PBE run on Ge2TeS3 (space group C2) finished: formation energy from the elements = -0.23 eV per atom
PBE run on half-Heusler DyPtBi finished: formation energy from the elements = -0.94 eV per atom
PBE run on C11b WSi₂ finished: formation energy from the elements = -0.33 eV per atom [lab value: formation enthalpy = -92.885 kJ/mol]
SCAN run on KNaLi₂Te₂ (space group Pccm), superlattice with 2/2 periodicity (remark: doubtful: it includes the strain energy of another functional's geometry) finished: formation energy from the elements = -1.18 eV per atom
AM05 run on MoGeSi (space group I4mm) (remark: doubtful: it includes the strain energy of another functional's geometry) finished: formation energy from the elements = -0.42 eV per atom
PBEsol run on Ga₄P₂AsSb (space group I4̄) finished: formation energy from the elements = -0.28 eV per atom
r2SCAN run on In₂GaAs₃ (space group I4̄m2) finished: formation energy from the elements = -0.39 eV per atom
PBEsol run on Ca₂PbSn₅ (space group Pmmm) finished: formation energy from the elements = -0.45 eV per atom
MACE-MPA-0 (machine-learned potential) run on MgInH₃ (space group Pm3̄m) finished: formation energy from the elements = 0.05 eV per atom
WC run on PdPtGe₂ (space group Pmc2₁) (remark: doubtful: it includes the strain energy of another functional's geometry) finished: formation energy from the elements = -0.51 eV per atom
rev-vdW-DF2 run on TaS2, sheet finished: formation energy from the elements = -1.19 eV per atom
PET-MAD-S 1.6 (machine-learned potential) run on Ge₂NbSiC₂Sn₂ (space group P3m1), superlattice with 2/2 periodicity finished: formation energy from the elements = 0.49 eV per atom
PBEsol run on Cu2CoSn (space group Cmcm) (remark: doubtful: it includes the strain energy of another functional's geometry) finished: formation energy from the elements = 0.04 eV per atom
PBEsol run on In₆N₂P₂SbAs (space group P3m1), superlattice with 1/1 periodicity finished: formation energy from the elements = 0.11 eV per atom
WC run on ScTaO₄ (space group Cmmm) (remark: doubtful: it includes the strain energy of another functional's geometry) finished: formation energy from the elements = -3.20 eV per atom
PBE+D3(BJ)+SOC run on Sb₂Te₃, 2D sheet (remark: doubtful: it includes the strain energy of another functional's geometry) finished: formation energy from the elements = -0.03 eV per atom
SCAN run on Cu₂RhNiAl₄ (space group Pmm2) (remark: doubtful: it includes the strain energy of another functional's geometry) finished: formation energy from the elements = -0.69 eV per atom
LAK run on Bi₂ScAlO₆ (space group R3), superlattice with 1/1 periodicity (remark: doubtful: it includes the strain energy of another functional's geometry) finished: formation energy from the elements = -2.45 eV per atom
PET-OMAD-S (machine-learned potential) run on In₆As₄SbP (space group P3m1), superlattice with 1/1 periodicity finished: formation energy from the elements = -0.16 eV per atom
PBE run on In4AlGaSb6 (space group P3m1), 1 + 1 superlattice finished: formation energy from the elements = -0.12 eV per atom
AM05 run on Ti2Mo2CN (space group Imm2) (remark: doubtful: it includes the strain energy of another functional's geometry) finished: formation energy from the elements = -0.67 eV per atom
r2SCAN run on CsSnIBr2 (space group P4/mmm) finished: formation energy from the elements = -1.36 eV per atom
PBEsol run on V₃Mn₃SnPb (space group P6̄m2), superlattice with 1/1 periodicity finished: formation energy from the elements = 0.12 eV per atom
PBE run on Ga₃AlP₂SbAs (space group Cm), superlattice with 1/1 periodicity finished: formation energy from the elements = -0.32 eV per atom